DFT results

Au1 Co1 Sn6 in R-3, rhombohedral
functional: HSE06 hybrid DFT
DOS within ~0.2 eV of E_F: 0.397 states/eV per atom

Cu3 Ir1(10-10) surface in P63/mmc, hexagonal, 13.4 Å thick
functional: r2SCAN meta-GGA
DOS within ~0.2 eV of E_F: 0.941 states/eV per atom

Al2 Cu1 Mg1 Pd2 Y3(110) surface in Amm2, orthorhombic, 3.8 Å thick
functional: r2SCAN meta-GGA
DOS within ~0.2 eV of E_F: 0.682 states/eV per atom

Al1 Co3 Zr2(10-10) surface in P63/mmc, hexagonal, 13.1 Å thick
functional: HSE03
DOS within ~0.2 eV of E_F: 0.688 states/eV per atom

Al1 Au2 Ca1 Ga1 in P4/nmm, tetragonal
functional: DFT (PBEsol)
DOS within ~0.2 eV of E_F: 0.431 states/eV per atom
G_VRH: 21.08 GPa
VRH Young's modulus: 58.59 GPa
C11: 110.4 GPa
C12: 64.02 GPa
C13: 83.64 GPa

Au1 Sc1 Si1 in P-6m2, hexagonal
functional: r2SCAN meta-GGA
DOS within ~0.2 eV of E_F: 0.297 states/eV per atom

Ca1 P2 Zr1 in R3m, rhombohedral
functional: DFT (PBEsol)
DOS within ~0.2 eV of E_F: 0.214 states/eV per atom
Fermi velocity averaged over the Fermi surface: 5.259 10⁵ m/s
G_VRH: 46.45 GPa
VRH Young's modulus: 117.9 GPa
C11: 137.5 GPa
C12: 52.29 GPa

B1 Pt2 Rh4 Sc2(101) surface in I4/mmm, tetragonal, 18.4 Å thick
functional: HISS
DOS within ~0.2 eV of E_F: 0.558 states/eV per atom

TiIrAl2, (100) film, about 8 Å thick, with Si for the outermost Al
functional: DFT (PBEsol)
DOS within ~0.2 eV of E_F: 0.626 states/eV per atom

Fe4 Ni1 Pt5 in P4/mmm, tetragonal
functional: DFT (PBEsol)
DOS within ~0.2 eV of E_F: 0.881 states/eV per atom
spin polarisation in the vicinity of the Fermi level: -30.46 %
G_VRH: 107.6 GPa
VRH Young's modulus: 280.0 GPa
C11: 433.7 GPa
C12: 101.0 GPa

Au2 Zr1 in I4/mmm, tetragonal
functional: r2SCAN meta-GGA
DOS within ~0.2 eV of E_F: 0.551 states/eV per atom
Fermi velocity averaged over the Fermi surface: 2.573 10⁵ m/s

Mg2 Sc1 Y3(101) surface in P4/mmm, tetragonal, 10.4 Å thick
functional: HSE06 hybrid DFT
DOS within ~0.2 eV of E_F: 1.085 states/eV per atom

Ga1 Mg1 Ni1 Sr1(11-20) surface in R3m, rhombohedral, 4.2 Å thick
functional: HSE12s
remark: doubtful
DOS within ~0.2 eV of E_F: 0.710 states/eV per atom

Hf5Fe4Cu in P4/mmm, (101) surface, 9.1 Å film
functional: DFT (PBEsol)
DOS within ~0.2 eV of E_F: 0.810 states/eV per atom

YRu2GeSi in I4mm, (100) surface, 8.3 Å film
functional: DFT (PBEsol)
DOS within ~0.2 eV of E_F: 0.803 states/eV per atom

Cu3 Mg1 Ni2(0001) surface in R-3m, rhombohedral, 6.3 Å thick
functional: HSE06 hybrid DFT
remark: doubtful
DOS within ~0.2 eV of E_F: 0.394 states/eV per atom

PdIn2 in Fm-3m, (111) surface, 11.0 Å film
functional: DFT-LDA
remark: doubtful
DOS within ~0.2 eV of E_F: 0.604 states/eV per atom

Fe2 S2 Tl1(100) surface in I4/mmm, tetragonal, 3.6 Å thick
functional: r2SCAN meta-GGA
remark: doubtful
DOS within ~0.2 eV of E_F: 0.869 states/eV per atom

D023 MgAg3(100) surface, 4.1 Å thick
functional: DFT (PBEsol)
remark: doubtful
DOS within ~0.2 eV of E_F: 0.455 states/eV per atom

Cu1 Ni1 Sn6(11-20) surface in R-3, rhombohedral, 9.3 Å thick
functional: DFT (PBEsol)
remark: doubtful
DOS within ~0.2 eV of E_F: 0.372 states/eV per atom

ScNiP in Pnma, (010) surface, 5.6 Å film
functional: r2SCAN meta-GGA
DOS within ~0.2 eV of E_F: 0.639 states/eV per atom

YTi2Ir2 in I4/mmm, (100) surface, 6.3 Å film
functional: DFT (PBEsol)
DOS within ~0.2 eV of E_F: 1.181 states/eV per atom

Ba1 In2 Pt1(001) surface in Cmcm, orthorhombic, 12.0 Å thick
functional: MVS
DOS within ~0.2 eV of E_F: 0.533 states/eV per atom

Bi4 Ti1(001) surface in C2/c, monoclinic, 4.5 Å thick
functional: DFT (PBEsol)
DOS within ~0.2 eV of E_F: 0.586 states/eV per atom